{"formula": "Ba2Sn2S3O3", "sg": "Fmmm", "xc": "SevenNet-l3i5 (machine-learned potential)", "remark": "doubtful: the cell and its end members may not have kept one structure", "energy of mixing from BaSnO3 and BaSnS3 in the Pm-3m structure [meV/atom]": 153.7}
{"formula": "tetragonal SrInP", "sg": "P4/nmm", "case": "(100) slab, 8.6-Å-thick slab", "xc": "GGA-PBEsol", "surface energy [J/m2]": 0.77}
{"formula": "hexagonal LaNi2Ga", "sg": "P63/mmc", "case": "(10-10) slab, 14.4-Å-thick slab", "xc": "r²SCAN", "surface energy [J/m2]": 1.67}
{"formula": "CuAuLi8", "sg": "I41/a", "xc": "optB86b-vdW", "remark": "doubtful: it includes the strain energy of another functional's geometry", "formation energy [eV/atom]": -0.15}
{"formula": "monoclinic NaLiPb2S3", "sg": "Cm", "xc": "HSE", "bulk modulus [GPa]": 23}
{"formula": "tetragonal Mg3PtAu2", "sg": "P4/mmm", "case": "(110) slab, 6.7-Å-thick slab", "xc": "HSE", "calculated band gap [eV]": 0.00}
{"formula": "Nb6TeSe", "sg": "Pm-3", "xc": "GGA-PBEsol", "formation energy [eV/atom]": -0.23}
{"formula": "BaGaGeH", "sg": "P3m1", "case": "(11-20) surface, 10.8 Å film", "xc": "DFT-LDA", "ionization potential [eV]": 3.73}